Computed values

r2SCAN+rVV10 predicts that NiN₂S₂ [C2/m] (remark: elastically unstable) has a D_calc of 2.78 g/cm³. r²SCAN gives Mg₅PdAu₂Sn₂ [P4/mbm] a theoretical SOC-corrected band gap of 0.00 eV.